Simulation summary

Within DFT (r2SCAN), the threading dislocation of pure edge character (Burgers vector a) in hexagonal AlN (space group P63mc) (Burgers vector 1/3⟨11-20⟩, line along [0001], glide plane (1-100), core structure: open 10 ring, dipole array with cores 18 Å apart) (remark: the same calculation in HSE06 missed its lab check) is found to have a topmost filled level measured from the top of the bulk valence band, at a bulk gap of 4.91 eV of 1.59 eV and an E_LUMO − E_VBM(bulk) (bulk Eg = 4.91 eV) of 3.05 eV.
Within CCSD(T) with measured sublimation enthalpies and rev-vdW-DF2's formation energy of the solid, the reaction 2 Ni(tmeda)Cl2(g) + SiHCl3(g) + 3 H2(g) → Ni2Si(s) + 2 tmeda(g) + 7 HCl(g) (tmeda: tetramethylethylenediamine) is found to have an enthalpy of reaction at 298 K of 3.45 eV.
Within PBEsol on HSE06 geometries, the (Zr_Si + O_i) complex in alpha-quartz SiO2 (charge +2, spin 1, about C1 symmetry, nucleus: Zr with 5 O at 1.89 to 2.36 Å, part of the defect, 3.45 Å from the atom with the most spin) (remark: the isotropic part is numerically unsure by about 3 MHz; the isotropic part lacks core polarization) is found to have an a_iso(⁹¹Zr) of 0.95 MHz.
Within scalar-relativistic Hartree-Fock, the Ar + Ge system (two neutral atoms in free space) (lowest state found, E(AB) − E(A) − E(B)) (remark: not checked against measurements) is found to have a two-body interaction energy at 1.1 Å separation of 70.41 eV, a two-body interaction energy at 1.2 Å separation of 47.82 eV, a two-body interaction energy at 1.3 Å separation of 32.41 eV, a two-body interaction energy at 1.4 Å separation of 22.02 eV, a two-body interaction energy at 1.5 Å separation of 15.05 eV and a two-body interaction energy at 1.6 Å separation of 10.39 eV.
Within r2SCAN+rVV10//rev-vdW-DF2, the reaction C2H2* → CHC* + H* on Si-terminated Mo3Si(110) (remark: not checked against measurements) is found to have a reaction energy E_rxn, non-interacting separate adsorbates of 0.54 eV.
Mg_Ni in trigonal Ni2Al3 (space group P-3m1) was studied in r2SCAN + defect scattering theory (remark: not checked against measurements), where its average residual resistivity per at.% over crystal directions, dilute limit equals 7.96 μΩ cm per at.%, its a-axis residual resistivity per atomic percent in the dilute limit equals 6.23 μΩ cm per at.% and its c-axis residual resistivity per atomic percent in the dilute limit equals 11.4 μΩ cm per at.%.
Within scalar-relativistic LDA, an isolated pair of neutral Zn and Ta atoms (lowest electronic state found, relative to the separate atoms) (remark: not checked against measurements; lacks spin-orbit coupling, which matters here) is found to have a two-body interaction energy at 1.6 Å separation of 10.48 eV, a two-body interaction energy at 1.8 Å separation of 4.065 eV, a two-body interaction energy at 2 Å separation of 1.135 eV, a two-body interaction energy at 2.2 Å separation of -0.183 eV, a two-body interaction energy at 2.4 Å separation of -0.723 eV and a two-body interaction energy at 2.6 Å separation of -0.851 eV.
The reaction H2(g) + Br* → H* + HBr(g) (exchange with a surface group; the two bonds swap partners) at a surface Si atom on Br-covered Si(001)-2×1 (2.36 nm² cell) was studied in HSE06-D3(BJ)//r2SCAN+rVV10 (remark: not checked against measurements), where its ΔE_ads before reaction (negative if bound) equals -0.05 eV, its ΔE_rxn from the separated reactants to the separated products equals 0.83 eV, its reaction energy from separated reactants to adsorbed products, before desorption equals 0.62 eV and its E_des of the gaseous product equals 0.21 eV.
Within PBE0-D3(BJ)//ωB97X-D3(BJ), the gas-phase dissociation TeEtF → TeEt + F (remark: not checked against measurements) is found to have a D_0 of 3.47 eV.
The (V_C + V_C) complex in 4H-SiC (space group P63mc) (4H polytype, charge -1, spin 1/2, on the quasi-cubic site of C and the quasi-cubic site of C, about C1 symmetry, nucleus: C with 4 Si at 1.88 to 1.90 Å, 1.88 Å from the atom with the most spin) was studied in r2SCAN on HSE06 geometries (remark: in a test radical the isotropic part was over 25% off the all-electron value), where its isotropic ¹³C hyperfine coupling constant equals 21.7 MHz and its ¹³C anisotropic hyperfine parameter b (A∥ = a + 2b) equals 3.56 MHz.
Within r2SCAN with half a core hole, an O atom (of a hydroxyl; neighbours In at 2.08 Å (which has 5 O), In at 2.19 Å (6 O); H at 0.970 Å; 0.97 Å from the defect) at interstitial H (charge +1; as a hydroxyl; nearest metals In at 2.6 Å, In at 2.6 Å, Ga at 2.8 Å, In at 2.8 Å and In at 3.2 Å) in a-InGaO (In:Ga = 3:1) (remark: such values missed their lab check; a learned potential made the glass; includes a lasting rearrangement of the glass) is found to have a ΔE_onset (O K-edge XAS, relative to the same atom without the defect) of 2.09 eV and a ΔE_centroid (O K-edge XAS, relative to the same atom without the defect) of 1.32 eV.
Si_Ge at the ESF on the (111) plane in cubic Ge (space group Fd-3m) (defect charge 0, its bulk site taken as zero) was studied in PBEsol on rescaled r2SCAN geometries (VASP) (remark: not checked against measurements), where its segregation energy in a cubic-stacked layer 1.2 Å from the fault centre equals -0.011 eV and its E_site at d = 2.0 Å from the fault center (hexagonal layer) equals 0.009 eV.
interstitial O in amorphous Ga-Zn oxide (Ga:Zn = 2:1) (at a site where it rests at charge 0 as a peroxide ion, with O bonded to Ga at 1.86 Å, Ga at 1.92 Å, and O bonded to Ga at 2.04 Å, Zn at 2.11 Å) was studied in hybrid DFT (HSE06) (remark: a learned potential made the glass; not checked against measurements, and a related check on crystals missed; one site in one model), where its ε(0/2−) − Ev equals 0.95 eV.
Within HISS + one-dimensional multiphonon theory with HSE06 coupling, Hf_Al in alpha-Al2O3 (M_tot = 1 μ_B at q = 0, M_tot = 0 μ_B at q = -1) (remark: a lower electronic state was found; one vibration describes it poorly; such values missed their lab check badly, and real capture can be far faster) is found to have a direct multiphonon electron capture cross-section at room temperature, charge state 0 of 2.9e-19 cm².
Within ωB97M-V//r2SCAN+rVV10, the etch step Br2(g) → Br (on 1 Hf and 1 O) + Br (on 2 Hf) (Br2 breaking its Br-Br bond) on bare m-HfO2(001) surface (1.06 nm^2 surface supercell) (remark: not checked against measurements; a higher saddle may lie on the way; the saddle covers only a later part of the step; the saddle covers only part of the step; the surface is metastable, as it has a lower form) is found to have an activation barrier in the reverse direction of 0.47 eV.
Within ωB97M-V//ωB97X-D3(BJ), the gas-phase dissociative electron attachment e⁻ + S(OH)(OiPr) → S(OiPr) + OH⁻ (remark: not checked against measurements) is found to have a thermochemical reaction threshold ΔE(0 K) of 1.41 eV.